Q: What does HSE06 on r2SCAN geometries give for a Ga atom (bonded to 4 O and 1 H; to 4 O without the defect; 1.69 Å from the defect) at interstitial H (charge -1; as H on metal; nearest metals Zn at 1.7 Å, Ga at 1.7 Å, Ga at 2.8 Å, Ga at 3.0 Å and Ga at 3.4 Å) in amorphous Ga-Zn oxide (Ga:Zn = 2:1) (remark: such values missed their lab check; a learned potential made the glass; usually not the lowest form at this charge)?
A: The ⁷¹Ga quadrupole coupling constant (C_Q) is 14.6 MHz.

Task: estimate the r2SCAN result for a Ga atom (bonded to 4 O; 3.94 Å from the defect) at an O vacancy holding one H (charge +1; as H on metal; the missing O was bonded to 3 Ga; nearest metals Ga at 1.6 Å, Ga at 2.0 Å, Ga at 3.0 Å, Ga at 3.1 Å and Zn at 3.3 Å) in a-Ga-Zn-O (cation ratio Ga:Zn = 5:1) (remark: such values missed their lab check; a learned potential made the glass; includes a lasting rearrangement of the glass).
Answer: ⁷¹Ga quadrupole coupling constant (C_Q) -10.7 MHz and electric-field-gradient (EFG) asymmetry η 0.84

Task: estimate the r2SCAN result for a Ga atom (bonded to 4 O; 3.59 Å from the defect) at an O vacancy (charge 0; the missing O was bonded to 2 In and 1 Ga; nearest metals In at 1.8 Å, Ga at 1.8 Å, In at 2.5 Å, Ga at 3.6 Å and Ga at 3.6 Å) in amorphous In-Ga oxide (In:Ga = 1:2) (remark: such values missed their lab check; a learned potential made the glass).
Answer: ⁷¹Ga quadrupole coupling constant (C_Q) 19.8 MHz and electric-field-gradient (EFG) asymmetry η 0.80